[DFT-r2SCAN] Ca2 O6 Sn1 Ti1 (P4/mmm), using the Pb₂TiSnO₆ cell parameters: theoretical energy band gap = 2.15 eV
[DFT (LDA)] marcasite FeS₂ (Pnnm), -1.5% (001) biaxial strain: theoretical energy band gap = 1.06 eV
[DFT (LDA)] Lu1 O3 Y1 (R3̄c): theoretical energy band gap = 2.97 eV
[GLLB-SC] C4 Cs4 Cu1 Rh1 (P3̄m1), ε_biax = +4.5% in the (112̄0) plane, all other strains zero: theoretical energy band gap = 2.58 eV
[PBE0@PBE] N4 Si2 Zr1 (Pm): theoretical energy band gap = 4.18 eV
[DFT-PBE] WMoSi4 (Cmmm), +1.5% biaxial strain in the (100) plane: theoretical energy band gap = 0.00 eV
[PBE+SOC] Ba1 Hf2 O6 Sr1 (P4/mmm): theoretical energy band gap = 3.68 eV
[HSE06@PBE] CaLa2S4 (I-42d), +2% biaxial strain in the (001) plane: theoretical energy band gap = 3.20 eV [observed: unstrained CaLa2S4 (Th3P4 type, I-43d): band gap = 2.7 eV (powder)]
[DFT-PBEsol] V3Nb3Si2 (R32): theoretical energy band gap = 0.00 eV
[LAK] Hf1 O7 Sr3 Ti1 (I4mm), ε_biax = +2% in the (110) plane, all other strains zero: theoretical energy band gap = 2.33 eV
[GLLB-SC] GeSiO4 (C2), +3% uniaxial strain along [001]: theoretical energy band gap = 7.76 eV
[WC] zinc-blende AlN, ε_biax = +2% in the (111) plane, all other strains zero: theoretical energy band gap = 3.06 eV [observed: unstrained AlN (zincblende, F-43m): band gap = 5.34 eV]